Calculated properties

crystal; space group; system; theory; remark; result
4H-SiC; P6_3mc; boron interstitial (B_i), M_tot = 0 μ_B at q = +1, M_tot = 1 μ_B at q = 0, metastable state at q = +1; DD-r2SCAN + one-dimensional multiphonon theory with HSE06 coupling; "one charge is never the lowest (negative U); other routes probably dominate; such values missed their lab check badly, and real capture can be far faster"; "direct multiphonon electron capture cross-section at 300 K, charge state +1 9.4e-19 cm²; σp(T = 300 K) for direct multiphonon capture of a hole at a defect of charge 0 7.8e-23 cm²"
β-Si3N4; P6_3/m; substitutional osmium on the silicon site (Os_Si), spin magnetic moments of 0 and 1 μB in charge states 0 and -1, respectively; r2SCAN + one-dimensional multiphonon theory with HSE06 coupling; "the carrier changes its orbital on the way; from an extrapolated curve; depends on where the coupling is taken; such values missed their lab check badly, and real capture can be far faster"; direct multiphonon electron capture cross-section at 300 K, charge state 0 9.6e-20 cm²
wurtzite GaN; P6_3mc; arsenic-vacancy pair (As_N–V_Ga), spin magnetic moments of 1 and 0 μB in charge states -2 and -3, respectively; DD-r2SCAN + one-dimensional multiphonon theory with HSE06 coupling; such values missed their lab check badly, and real capture can be far faster; direct multiphonon electron capture cross-section at 300 K, charge state -2 1.4e-18 cm²
c-Si; -; hydrogen interstitial (H_i), spin magnetic moments of 0 and 1 μB in charge states +1 and 0, respectively; DD-r2SCAN + one-dimensional multiphonon theory with HSE06 coupling; "one charge is never the lowest (negative U); from an extrapolated curve; other routes probably dominate; such values missed their lab check badly, and real capture can be far faster"; direct multiphonon electron capture cross-section at 300 K, charge state +1 7.4e-16 cm²
monoclinic HfO2; P2_1/c; substitutional fluorine on the oxygen site (F_O), O site in a shell of 3 Hf, mean radius 2.08 Å, charge states +1 and 0 with net moments of 0 μB and 1 μB respectively; DD-r2SCAN + one-dimensional multiphonon theory with HSE06 coupling; "from an extrapolated curve; near or past the s-wave limit, so it only shows fast capture; such values missed their lab check badly, and real capture can be far faster"; direct multiphonon electron capture cross-section at 300 K, charge state +1 5.7e-13 cm²
low quartz (SiO2); -; substitutional niobium on the silicon site (Nb_Si), spin magnetic moments of 1 and 2 μB in charge states 0 and -1, respectively; HSE06 + one-dimensional multiphonon theory; "other routes probably dominate; such values missed their lab check badly, and real capture can be far faster"; "direct multiphonon electron capture cross-section at 300 K, charge state 0 6.8e-19 cm²; direct multiphonon electron capture cross-section at 150 K, charge state 0 1.1e-18 cm²; direct multiphonon electron capture cross-section at 450 K, charge state 0 5e-19 cm²; nonradiative electron capture coefficient at 300 K, direct multiphonon emission, for a center initially in charge state 0 1.1e-11 cm³/s; thermal activation energy of σn near 300 K, electron capture at q = 0 -0.02 eV"
InGaZnO4; P2/m; substitutional phosphorus on the oxygen site (P_O), ordered-cation cell, O site, neighbours 2 Ga + 2 Zn, d_avg = 2.03 Å, M = 1 μB (q = 0), M = 0 μB (q = -1), metastable at q = -1; HSE06 + one-dimensional multiphonon theory; "one charge is never the lowest (negative U); such values missed their lab check badly, and real capture can be far faster"; "direct multiphonon electron capture cross-section at 300 K, charge state 0 1.8e-16 cm²; direct multiphonon electron capture cross-section at 150 K, charge state 0 9.8e-17 cm²; direct multiphonon electron capture cross-section at 450 K, charge state 0 2.2e-16 cm²; nonradiative electron capture coefficient at 300 K, direct multiphonon emission, for a center initially in charge state 0 4.2e-09 cm³/s; thermal activation energy of σn near 300 K, electron capture at q = 0 0.02 eV"